Simulation summary

- HfPdIn (No. 189): PET-OMAD-S (machine-learned potential) (remark: without LO-TO splitting) ω_max(Γ) 205 cm⁻¹
- HfNbTi2O8 (No. 65): GGA-PBEsol (remark: without LO-TO splitting) ω_max(Γ) 711 cm⁻¹
- Pt7AlGe2 (No. 139): GGA-PBEsol (remark: without LO-TO splitting) ω_max(Γ) 255 cm⁻¹
- ordered Mg0.8Zn0.2Ag (No. 123): GGA-PBEsol (remark: without LO-TO splitting) ω_max(Γ) 249 cm⁻¹
- Rh4Pt5 (No. 139): GGA-PBEsol (remark: without LO-TO splitting) ω_max(Γ) 203 cm⁻¹
- Ca2Ti2SnO8 (No. 12): SevenNet-0 (machine-learned potential) (remark: without LO-TO splitting) ω_max(Γ) 642 cm⁻¹
- ZrPdNiSn (No. 216): GGA-PBEsol (remark: without LO-TO splitting) ω_max(Γ) 175 cm⁻¹
- CuTiGe (No. 139): SevenNet-0 (machine-learned potential) (remark: without LO-TO splitting) ω_max(Γ) 234 cm⁻¹
- ordered In0.25Ga0.75 (No. 139): GGA-PBEsol (remark: without LO-TO splitting) ω_max(Γ) 151 cm⁻¹
- Hf3Ti2TaN6 (C2/m): PET-MAD-S 1.6 (machine-learned potential) (remark: without LO-TO splitting) ω_max(Γ) 562 cm⁻¹
- MgSiPAs (Cc): SevenNet-l3i5 (machine-learned potential) (remark: without LO-TO splitting) ω_max(Γ) 439 cm⁻¹
- BiSbSeTe2 (No. 8): MACE-MPA-0+D3(BJ) (machine-learned potential) (remark: without LO-TO splitting) ω_max(Γ) 175 cm⁻¹
- YRuO4 (No. 14): GGA-PBEsol (remark: without LO-TO splitting) ω_max(Γ) 697 cm⁻¹
- NiGaO3 (R-3): GGA-PBEsol (remark: without LO-TO splitting) ω_max(Γ) 630 cm⁻¹
- Cd3Zn2S3Te2 (No. 119): PET-OMat-S+D3(BJ) (machine-learned potential) (remark: without LO-TO splitting) ω_max(Γ) 281 cm⁻¹
- VFe2Pt2 (No. 12): GGA-PBEsol (remark: doubtful; without LO-TO splitting) ω_max(Γ) 251 cm⁻¹
- LaAu6 (No. 15): SevenNet-0 (machine-learned potential) (remark: without LO-TO splitting) ω_max(Γ) 149 cm⁻¹
- FePt4Ni7 (No. 2): EAM (force field) (remark: without LO-TO splitting) ω_max(Γ) 282 cm⁻¹
- Mg5Sc3 (I4/mmm): GGA-PBEsol (remark: without LO-TO splitting) ω_max(Γ) 265 cm⁻¹
- SrCaCr2O8 (No. 119): GGA-PBEsol (remark: without LO-TO splitting) ω_max(Γ) 930 cm⁻¹
- Sc4RuPd3 (No. 123): SevenNet-0 (machine-learned potential) (remark: without LO-TO splitting) ω_max(Γ) 224 cm⁻¹
- Mg2ZnS2Se (No. 36): GGA-PBEsol (remark: without LO-TO splitting) ω_max(Γ) 341 cm⁻¹
- MgV2Cl6 (No. 12): MACE-MPA-0+D3(BJ) (machine-learned potential) (remark: not the ground state; without LO-TO splitting) ω_max(Γ) 323 cm⁻¹
- BaAl2Sn2 (P4/nmm): PET-OMAD-S (machine-learned potential) (remark: without LO-TO splitting) ω_max(Γ) 270 cm⁻¹
- YNiZn3 (No. 11): r²SCAN (remark: without LO-TO splitting) ω_max(Γ) 254 cm⁻¹
- Sr4Cu2Al3 (No. 12): r²SCAN (remark: without LO-TO splitting) ω_max(Γ) 306 cm⁻¹
- SrIr4Ga2Ge4 (No. 121): SevenNet-0 (machine-learned potential) (remark: without LO-TO splitting) ω_max(Γ) 270 cm⁻¹
- KSrBi (No. 194): MACE-MPA-0 (machine-learned potential) (remark: without LO-TO splitting) ω_max(Γ) 134 cm⁻¹
- MgYPdAg (F-43m): GGA-PBEsol (remark: without LO-TO splitting) ω_max(Γ) 222 cm⁻¹
- Ga2Ti2O7 (No. 14): MACE-MPA-0 (machine-learned potential) (remark: without LO-TO splitting) ω_max(Γ) 955 cm⁻¹
- SrPd5Bi2 (No. 71): MACE-MPA-0 (machine-learned potential) (remark: without LO-TO splitting) ω_max(Γ) 163 cm⁻¹
- Ca4ZnAl (P4/mmm): GGA-PBEsol (remark: without LO-TO splitting) ω_max(Γ) 220 cm⁻¹